Relaxed structures from a DFT study of B on Al's site at the As core of the 90° Shockley partial in AlAs (F-43m)

They can include metastable forms and reference structures, such as a clean host or a free molecule. Learned potentials proposed many of the starting structures, and made any amorphous part.

The defect in the dipole's cell (Al287As288B), relaxed in r2SCAN:
576
Lattice="19.6482 -19.728 0.0167 22.0094 19.728 -0.0284 0 0 16.0645" pbc="T T T"
Al 22.734 -16.022 0.011
As 15.685 -13.553 0.01
Al 18.013 -12.728 0.009
As 10.993 -10.265 0.024
As 17.988 -10.264 0.005
As 27.234 -6.999 -0.001
Al 8.613 -6.124 0.018
As 8.519 -3.668 0.018
Al 3.811 -2.864 0.01
Al 18.227 -2.867 -0.002
Al 1.096 0.417 0.013
Al 7.929 0.402 0.038
As 35.476 2.835 0.011
As 21.198 2.878 -0.004
Al 23.526 3.714 -0.005
Al 37.802 3.712 -0.014
Al 16.688 3.758 -0.001
As 30.654 6.109 0.04
As 16.754 6.201 0.007
As 23.638 6.172 0.001
Al 19.05 7.003 0.002
Al 25.97 6.98 0.007
Al 32.991 6.973 0.005
As 12.153 9.424 -0.009
As 26.003 9.445 0.003
As 19.066 9.455 0.007
Al 14.456 10.213 0.029
Al 21.367 10.282 -0.002
Al 28.329 10.278 0.014
As 21.321 12.742 -0.007
As 28.301 12.744 -0.004
Al 16.717 13.481 -0.003
Al 23.631 13.565 -0.01
As 23.507 16.025 -0.024
Al 18.877 16.83 -0.023
As 3.432 -0.417 0.071
Al 30.636 3.624 0.097
As 14.429 12.659 0.076
Al 31.841 -3.003 0.165
Al 13.977 0.618 0.25
As 32.455 -0.611 0.736
Al 11.652 0.606 1.36
As 34.757 -0.616 1.744
As 12.266 -3.574 1.858
Al 28.501 -2.935 1.924
As 28.849 -0.481 1.945
Al 24.369 0.43 1.941
As 10.969 2.933 1.921
As 16.976 -16.842 2.014
Al 19.292 -16.014 2.018
As 19.175 -13.556 2.015
As 26.066 -13.523 1.988
Al 14.483 -12.756 2.02
Al 21.488 -12.735 2.013
As 14.482 -10.274 2.014
As 21.455 -10.275 2.009
As 28.336 -10.272 1.994
Al 30.641 -9.495 1.994
Al 9.832 -9.398 2.036
Al 16.821 -9.443 2.015
Al 23.762 -9.447 2.01
As 16.869 -6.973 2.017
As 23.795 -6.99 2.006
As 30.62 -7.049 1.981
As 9.846 -6.905 2.024
Al 19.21 -6.156 2.008
Al 26.103 -6.185 2.003
Al 12.198 -6.057 1.953
As 5.029 -3.671 2.027
As 19.366 -3.693 2.007
As 26.202 -3.724 1.997
Al 35.105 -3.051 1.997
Al 21.716 -2.861 1.982
Al 14.712 -2.813 1.985
As 22.026 -0.408 1.985
Al 17.548 0.411 2.033
Al 39.31 0.432 1.966
As 4.226 2.87 1.998
As 17.77 2.872 2.008
As 24.7 2.876 1.992
Al 34.199 3.591 2.021
Al 20.071 3.706 2.01
Al 27.074 3.654 1.991
Al 6.49 3.756 1.962
Al 13.234 3.797 1.972
As 27.15 6.129 2.005
As 34.152 6.087 2.004
As 13.294 6.234 2.007
As 20.179 6.165 2.011
Al 8.715 7.013 1.955
Al 15.603 6.987 2.016
Al 22.489 6.999 2.01
As 15.61 9.432 2.034
As 29.519 9.445 2.022
As 22.522 9.461 2.009
Al 17.906 10.252 2.016
Al 24.842 10.285 2.01
As 17.863 12.707 2.017
As 24.811 12.751 2.002
Al 20.153 13.546 2.002
Al 27.133 13.592 2.006
As 20.029 16.006 1.987
Al 22.319 16.848 1.984
As 21.98 19.303 1.983
Al 32.918 -6.3 2.112
Al 7.357 -2.791 2.061
As 15.273 -0.416 2.064
Al 4.641 0.423 2.054
Al 29.49 6.958 2.051
As 32.827 -3.86 2.214
As 7.021 -0.343 2.179
As 31.767 2.784 2.156
Al 31.074 0.416 2.475
As 11.796 -0.386 3.676
Al 11.209 -2.758 3.929
As 38.103 -0.424 3.916
Al 27.703 0.406 3.902
Al 35.726 0.416 3.884
Al 9.866 3.786 3.949
As 20.441 -16.852 4.024
Al 22.744 -16.025 4.027
As 15.679 -13.564 4.023
As 22.63 -13.568 4.021
Al 18.008 -12.738 4.022
Al 24.929 -12.743 4.013
As 10.996 -10.273 4.036
As 17.984 -10.276 4.019
As 24.886 -10.291 4.014
Al 20.307 -9.454 4.017
Al 27.188 -9.495 4.007
Al 13.322 -9.397 4.014
As 27.187 -7.054 4.012
As 20.351 -6.993 4.015
As 13.346 -6.907 3.993
Al 29.498 -6.327 4.012
Al 22.666 -6.163 4.012
Al 15.708 -6.119 4.024
Al 8.688 -6.006 4.036
As 29.476 -3.907 3.96
As 36.249 -3.77 4.032
As 15.82 -3.653 4.032
As 22.8 -3.703 4.007
As 8.717 -3.49 4.039
Al 3.789 -2.874 4.026
Al 18.209 -2.852 4.014
Al 25.115 -2.879 4.003
As 3.438 -0.422 4.016
As 25.403 -0.423 3.978
Al 1.117 0.421 3.997
Al 14.092 0.395 4.039
Al 20.923 0.42 4.027
As 28.219 2.83 4.035
As 14.324 2.87 3.967
As 21.216 2.874 4.012
As 35.45 2.86 4.01
As 7.564 3.015 3.996
Al 16.623 3.688 4.008
Al 23.544 3.71 4.005
Al 37.794 3.702 3.987
As 16.721 6.148 4.023
As 9.856 6.233 3.958
As 23.653 6.173 4.012
Al 12.149 7.03 4.003
Al 19.024 6.972 4.018
Al 25.986 6.989 4.013
Al 32.994 6.964 4.02
As 19.052 9.43 4.021
As 12.137 9.473 4.006
As 26.028 9.464 4.013
Al 14.455 10.215 4.043
Al 21.354 10.268 4.017
Al 28.358 10.317 4.023
As 21.311 12.728 4.011
As 28.363 12.805 4.009
Al 16.709 13.501 4.028
Al 23.62 13.554 4.007
As 23.491 16.013 3.995
Al 18.855 16.848 3.977
As 18.584 -0.409 4.079
As 30.652 6.109 4.085
As 14.433 12.653 4.082
Al 31.687 -3.046 4.25
Al 30.624 3.627 4.154
Al 8.045 0.615 4.271
As 31.186 -0.626 4.8
Al 10.367 0.605 5.382
As 28.879 -0.627 5.784
As 34.797 -0.481 5.928
Al 39.292 0.419 5.935
As 10.979 2.94 5.936
As 16.955 -16.853 6.025
Al 19.278 -16.026 6.03
As 19.165 -13.566 6.032
As 26.062 -13.525 6.037
Al 14.515 -12.719 6.032
Al 21.481 -12.746 6.03
As 21.445 -10.285 6.028
As 28.336 -10.275 6.017
As 14.495 -10.249 6.019
Al 23.751 -9.461 6.02
Al 30.642 -9.494 6.041
Al 9.834 -9.401 6.044
Al 16.831 -9.437 6.026
As 30.631 -7.054 6.049
As 16.876 -6.975 6.02
As 23.777 -7.006 6.023
As 9.847 -6.909 6.04
Al 19.212 -6.16 6.023
Al 26.086 -6.219 6.022
Al 12.197 -6.058 6.022
As 26.164 -3.767 6.02
As 5.006 -3.703 6.024
As 19.353 -3.702 6.019
As 12.26 -3.571 6.023
Al 28.47 -3.047 5.999
Al 21.69 -2.866 6.02
Al 35.107 -2.947 6.034
Al 7.322 -2.808 6.03
As 22.043 -0.418 6.027
Al 24.358 0.439 6.006
As 4.216 2.874 6.024
As 17.749 2.865 6.02
As 24.685 2.886 6.022
Al 13.263 3.738 5.98
Al 20.064 3.692 6.017
Al 27.038 3.697 6.024
Al 6.49 3.754 6.03
As 13.282 6.196 6.001
As 20.175 6.155 6.023
As 27.139 6.16 6.033
As 34.198 6.162 6.028
Al 8.715 7.006 5.979
Al 15.588 6.977 6.029
Al 22.488 6.987 6.02
As 22.52 9.449 6.022
As 29.515 9.461 6.039
Al 17.901 10.24 6.027
Al 24.84 10.267 6.023
As 17.864 12.693 6.027
As 24.802 12.732 6.013
Al 20.149 13.553 6.014
Al 27.121 13.569 6.011
As 20.016 16.016 5.993
Al 22.312 16.853 5.997
As 21.995 19.314 5.973
Al 32.933 -6.297 6.108
Al 14.679 -2.793 6.062
As 6.747 -0.41 6.103
Al 4.473 0.412 6.062
Al 17.382 0.417 6.072
Al 34.275 3.698 6.054
Al 29.48 6.981 6.071
As 15.6 9.426 6.05
As 32.887 -3.856 6.188
As 14.997 -0.346 6.185
As 31.943 2.833 6.179
Al 32.586 0.454 6.493
As 10.221 -0.404 7.681
Al 10.842 -2.784 7.935
Al 27.942 0.408 7.92
Al 35.954 0.397 7.889
As 20.431 -16.855 8.04
Al 22.733 -16.025 8.043
As 15.681 -13.556 8.043
As 22.632 -13.562 8.039
Al 18.009 -12.732 8.043
Al 24.923 -12.702 8.031
As 17.981 -10.268 8.04
As 24.897 -10.252 8.031
Al 27.207 -9.457 8.024
Al 13.33 -9.424 8.034
Al 20.306 -9.449 8.037
As 13.375 -6.951 8.01
As 20.347 -6.986 8.037
As 27.229 -7.003 8.033
Al 22.667 -6.161 8.034
Al 15.728 -6.145 8.033
As 36.249 -3.794 8.032
As 8.521 -3.668 8.05
As 15.869 -3.688 8.03
As 22.807 -3.697 8.033
Al 3.809 -2.865 8.041
Al 18.233 -2.869 8.038
Al 25.128 -2.866 8.024
As 18.587 -0.426 8.027
As 25.562 -0.42 7.954
As 38.255 -0.435 7.976
Al 1.095 0.415 8.045
Al 20.904 0.422 8.015
As 28.249 2.847 8.013
As 35.471 2.832 8.045
As 7.628 2.879 8.011
As 21.202 2.874 8.029
As 14.403 3.02 8.012
Al 23.531 3.713 8.029
Al 37.798 3.71 8.019
Al 9.883 3.769 7.951
Al 16.688 3.759 8.029
As 9.853 6.214 7.983
As 16.753 6.202 8.036
As 23.64 6.17 8.035
Al 12.154 6.999 8.014
Al 19.05 7.003 8.032
Al 25.974 6.973 8.048
Al 32.991 6.973 8.04
As 12.141 9.445 8.032
As 26.006 9.44 8.039
As 19.064 9.456 8.036
Al 21.366 10.283 8.029
Al 28.33 10.277 8.047
As 21.319 12.743 8.022
As 28.302 12.743 8.028
Al 16.708 13.485 8.031
Al 23.629 13.564 8.02
As 23.505 16.024 8.005
Al 18.863 16.827 8.011
As 10.993 -10.265 8.057
Al 29.534 -6.21 8.058
Al 8.614 -6.124 8.05
As 29.589 -3.745 8.086
As 3.431 -0.418 8.103
Al 7.929 0.403 8.07
Al 30.639 3.624 8.143
As 30.656 6.109 8.078
Al 14.449 10.221 8.061
As 14.416 12.669 8.108
Al 31.905 -3.018 8.261
Al 13.977 0.619 8.28
As 32.461 -0.611 8.784
Al 11.652 0.607 9.391
As 34.765 -0.616 9.784
As 12.266 -3.574 9.89
As 16.977 -16.842 10.045
Al 19.292 -16.014 10.049
As 19.175 -13.556 10.048
As 26.066 -13.522 10.023
Al 21.488 -12.735 10.045
As 14.481 -10.276 10.048
As 21.455 -10.276 10.042
As 28.336 -10.272 10.03
Al 23.762 -9.448 10.042
As 23.794 -6.991 10.04
Al 19.21 -6.156 10.049
Al 26.102 -6.187 10.038
Al 12.198 -6.058 9.986
As 26.205 -3.727 10.034
Al 14.711 -2.813 10.018
As 28.843 -0.495 9.98
As 22.028 -0.409 10.021
Al 24.372 0.428 9.965
Al 39.314 0.432 10.002
As 4.226 2.87 10.031
As 10.969 2.934 9.951
As 17.769 2.872 10.038
As 24.7 2.874 10.029
Al 20.071 3.706 10.04
Al 6.49 3.756 9.995
Al 13.234 3.798 10
As 34.15 6.081 10.038
As 13.294 6.235 10.034
As 20.179 6.165 10.041
Al 8.715 7.013 9.99
Al 15.603 6.988 10.045
Al 22.488 6.999 10.042
As 22.522 9.461 10.04
Al 17.905 10.252 10.046
Al 24.841 10.285 10.042
As 17.863 12.707 10.046
As 24.81 12.751 10.033
Al 20.153 13.546 10.033
Al 27.132 13.593 10.037
As 20.029 16.006 10.016
Al 22.319 16.847 10.013
As 21.982 19.303 10.018
Al 14.481 -12.759 10.054
Al 30.639 -9.491 10.057
Al 9.831 -9.399 10.069
Al 16.82 -9.444 10.05
As 16.869 -6.974 10.055
As 30.618 -7.043 10.081
As 9.846 -6.906 10.056
As 5.028 -3.671 10.057
As 19.365 -3.693 10.059
Al 35.115 -3.048 10.062
Al 21.714 -2.862 10.054
Al 28.506 -2.949 10.13
Al 7.357 -2.792 10.091
As 15.273 -0.417 10.094
Al 4.641 0.423 10.086
Al 17.548 0.411 10.064
Al 27.075 3.643 10.059
Al 34.195 3.583 10.059
As 27.151 6.121 10.055
Al 29.489 6.956 10.088
As 15.61 9.432 10.061
As 29.518 9.443 10.056
Al 32.921 -6.304 10.161
As 7.021 -0.343 10.21
As 31.764 2.761 10.202
As 32.844 -3.869 10.314
Al 31.061 0.386 10.539
As 11.796 -0.386 11.707
Al 35.729 0.418 11.92
Al 24.93 -12.74 12.047
As 24.888 -10.286 12.048
Al 27.19 -9.495 12.043
Al 13.321 -9.398 12.048
As 27.187 -7.054 12.047
As 13.344 -6.908 12.026
Al 11.206 -2.758 11.96
As 3.439 -0.422 12.049
As 25.391 -0.421 12.008
As 38.106 -0.423 11.953
Al 27.708 0.33 11.969
Al 1.12 0.423 12.03
As 14.324 2.868 11.995
As 21.211 2.878 12.044
As 35.456 2.861 12.043
As 7.564 3.013 12.029
Al 16.622 3.688 12.038
Al 23.539 3.71 12.038
Al 37.799 3.705 12.019
Al 9.866 3.783 11.981
As 9.857 6.23 11.991
As 23.651 6.174 12.045
Al 12.154 7.017 12.037
Al 19.024 6.972 12.048
As 19.053 9.43 12.05
As 12.147 9.456 12.047
As 26.026 9.466 12.046
Al 21.354 10.268 12.048
As 21.313 12.729 12.041
As 28.362 12.806 12.041
Al 23.62 13.556 12.038
As 23.493 16.014 12.024
Al 18.873 16.851 12.014
As 20.443 -16.85 12.056
Al 22.746 -16.023 12.059
As 15.682 -13.562 12.056
As 22.632 -13.565 12.053
Al 18.011 -12.734 12.055
As 10.995 -10.276 12.069
As 17.99 -10.272 12.053
Al 20.314 -9.448 12.052
As 20.364 -6.987 12.051
Al 29.477 -6.286 12.104
Al 22.682 -6.154 12.053
Al 15.706 -6.119 12.059
Al 8.687 -6.006 12.067
As 36.274 -3.774 12.077
As 15.815 -3.652 12.068
As 22.856 -3.698 12.067
As 8.716 -3.49 12.071
Al 3.79 -2.874 12.056
Al 18.202 -2.85 12.055
Al 25.189 -2.877 12.072
As 18.582 -0.407 12.111
Al 14.092 0.394 12.069
Al 20.922 0.424 12.059
As 28.229 2.771 12.099
As 16.721 6.148 12.051
As 30.649 6.1 12.118
Al 25.983 6.991 12.05
Al 32.992 6.96 12.053
Al 14.463 10.205 12.078
Al 28.356 10.318 12.055
As 14.446 12.641 12.12
Al 16.718 13.496 12.064
Al 30.623 3.616 12.193
As 29.393 -3.842 12.27
Al 31.672 -3.058 12.338
Al 8.044 0.613 12.303
As 31.125 -0.669 12.877
Al 10.367 0.603 13.414
As 28.797 -0.897 13.835
As 28.339 -10.279 14.05
As 26.457 -3.656 14.049
B 28.503 -3.03 14.009
As 34.781 -0.481 13.953
Al 24.352 0.442 14.039
Al 39.296 0.424 13.969
As 10.979 2.937 13.968
Al 13.266 3.729 14.012
Al 20.06 3.695 14.048
As 13.288 6.183 14.033
Al 8.716 7.003 14.012
As 24.801 12.735 14.045
Al 20.156 13.552 14.047
Al 27.121 13.57 14.043
As 20.03 16.016 14.027
Al 22.322 16.855 14.03
As 21.998 19.315 14.006
As 16.961 -16.848 14.057
Al 19.284 -16.018 14.062
As 19.175 -13.556 14.064
As 26.063 -13.525 14.069
Al 14.517 -12.718 14.064
Al 21.491 -12.73 14.062
As 21.467 -10.264 14.06
As 14.498 -10.248 14.052
Al 30.647 -9.511 14.076
Al 9.832 -9.402 14.076
Al 16.834 -9.434 14.059
Al 23.778 -9.425 14.053
As 30.645 -7.074 14.085
As 16.88 -6.972 14.053
As 23.834 -6.956 14.055
As 9.845 -6.909 14.072
Al 32.944 -6.31 14.143
Al 19.217 -6.156 14.055
Al 12.195 -6.058 14.054
Al 26.156 -6.139 14.054
As 5.006 -3.702 14.056
As 19.362 -3.698 14.051
As 12.255 -3.571 14.055
Al 21.702 -2.864 14.052
Al 35.125 -2.943 14.069
Al 7.321 -2.809 14.062
Al 14.672 -2.791 14.094
As 6.747 -0.41 14.135
As 22.038 -0.414 14.06
Al 4.473 0.412 14.095
Al 17.379 0.42 14.104
As 4.216 2.875 14.057
As 17.745 2.868 14.052
As 24.681 2.887 14.054
Al 27.038 3.685 14.057
Al 34.281 3.7 14.085
Al 6.49 3.753 14.062
As 20.173 6.158 14.055
As 27.139 6.152 14.064
As 34.2 6.163 14.06
Al 15.592 6.97 14.062
Al 22.485 6.988 14.052
Al 29.477 6.98 14.1
As 15.608 9.418 14.084
As 22.518 9.451 14.054
As 29.513 9.46 14.07
Al 17.906 10.236 14.06
Al 24.838 10.272 14.053
As 17.874 12.688 14.06
As 32.919 -3.873 14.23
As 14.995 -0.344 14.217
As 31.952 2.832 14.206
Al 32.562 0.446 14.521
As 10.221 -0.405 15.714
As 29.484 -3.667 15.841
Al 27.935 0.348 15.928
Al 35.945 0.398 15.913
As 13.374 -6.95 16.041
Al 29.518 -6.162 16.038
As 22.865 -3.691 16.035
Al 25.205 -2.862 16.016
Al 10.841 -2.784 15.969
As 25.549 -0.412 15.993
As 38.25 -0.433 16.004
Al 20.901 0.427 16.047
As 28.257 2.805 16.021
As 7.628 2.878 16.043
As 14.403 3.018 16.048
Al 9.883 3.765 15.983
As 9.854 6.21 16.015
Al 12.159 6.983 16.044
As 20.433 -16.853 16.073
As 22.634 -13.559 16.071
Al 24.924 -12.698 16.062
As 24.901 -10.246 16.063
Al 27.211 -9.455 16.054
Al 13.329 -9.424 16.065
Al 20.314 -9.443 16.066
As 20.362 -6.979 16.064
Al 22.684 -6.151 16.058
Al 15.726 -6.143 16.063
As 36.271 -3.797 16.057
As 15.864 -3.687 16.059
As 18.585 -0.423 16.058
